HSE06 predicts that a (010)-oriented CuTi(PO4)2 surface (P21/m) (O-terminated, with O and CuTiP2O4 beneath, from the bulk band edges) has an E_vac − E_VBM of 9.28 eV. r2SCAN+rVV10 predicts that the (100) surface of Ba2LaAlSe5 (Cmc21) (ending in Ba2LaAlSe5 over Ba2LaAlSe5, from the bulk band edges) has an E_vac − E_VBM of 4.98 eV. r²SCAN predicts that the (310) surface plane of usovite (Ba2CaMgAl2F14) (terminated by a half-occupied layer of F, with 3 F, a half-occupied layer of F and 2 F beneath, from the bulk band edges) has an E_vac − E_VBM of 9.33 eV. r²SCAN predicts that the (001) surface of Ba2PdO3 (Immm) (ending in O over Ba, from the bulk band edges) has an E_vac − E_VBM of 2.36 eV. HSE06 gives a (001)-oriented ZnMn2F6 surface (P42/mnm) (MnF2-terminated, with MnF2 beneath, from the bulk band edges) an E_vac − E_VBM of 6.41 eV. r²SCAN predicts that a (001)-oriented calcium metaniobate surface (C2/m) (terminated by a half-occupied layer of Ca, with O beneath, from the bulk band edges) has an E_vac − E_VBM of 5.59 eV. HSE06 gives the (110) surface of KBi2CuS4 (Cmc21) (ending in S over Bi, from the bulk band edges) an E_vac − E_VBM of 4.94 eV. HSE06 predicts that the (021) surface plane of tellurite (tellurium dioxide) (O-terminated, with Te beneath, from the bulk band edges) has an E_vac − E_VBM of 6.33 eV.